Formula & Space group & Case & Functional & Remark & Highest Γ-point phonon frequency [cm⁻¹] \\
\hline
orthorhombic perovskite BiInO$_{3}$ & Pna2$_{1}$, No. 33 & +1.5% biaxial strain in the (010) plane, other dimensions held & r2SCAN meta-GGA & without LO-TO splitting & 577 \\
Ir$_{2}$In$_{3}$ & P$\bar{3}$m1, No. 164 & - & PET-OMat-S (machine-learned potential) & without LO-TO splitting & 188 \\
SrClBr & R-3m & +1% biaxial strain in the (11-20) plane, other dimensions held & DFT (PBEsol) & without LO-TO splitting & 168 \\
CdGeP$_{2}$ chalcopyrite & - & -3% biaxial strain in the (110) plane & HISS & without LO-TO splitting & 434 \\
RhIrCu$_{6}$ & P4/mmm, No. 123 & - & PET-OMat-S (machine-learned potential) & without LO-TO splitting & 237 \\
Zr$_{3}$ScAu$_{4}$ & I4mm, No. 107 & - & MACE-MPA-0 (machine-learned potential) & without LO-TO splitting & 201 \\
Pb$_{2}$MgSnSe$_{4}$ & P2/m, No. 10 & +2.25% uniaxial strain along [010], other dimensions held & DFT (PBEsol) & without LO-TO splitting & 173 \\
Cu$_{2}$CrS$_{4}$ & I$\bar{4}$2m, No. 121 & at 2 GPa & rVV10 & without LO-TO splitting & 456 \\
HfZr$_{2}$S$_{2}$Se$_{4}$ & P3m1, No. 156 & -1.5% biaxial strain in the (0001) plane & r2SCAN+D3(BJ) & without LO-TO splitting & 334 \\
MgHgBe$_{2}$Te$_{4}$ & P3m1, No. 156 & - & DFT (PBEsol) & without LO-TO splitting & 480 \\
Y2AgAl7 & P-4m2 & - & DFT (PBEsol) & without LO-TO splitting & 431 \\
HgZn$_{2}$CdSSe$_{3}$ & Cm, No. 8 & +1.5% biaxial strain in the (001) plane & Stillinger-Weber (force field) & without LO-TO splitting & 412 \\
alpha-Bi2O3 & P21/c & +1.6% biaxial strain in the (001) plane, other dimensions held & r2SCAN meta-GGA & without LO-TO splitting & 546 \\
Y$_{2}$Ni$_{2}$Al & Immm, No. 71 & on the lattice of Er2Ni2Al & r2SCAN meta-GGA & without LO-TO splitting & 311 \\
Zr3Au6Fe2Co & C2/m & - & r2SCAN meta-GGA & without LO-TO splitting & 215 \\
WMnFeAl & F$\bar{4}$3m, No. 216 & +1% biaxial strain in the (001) plane & r2SCAN meta-GGA & without LO-TO splitting & 363 \\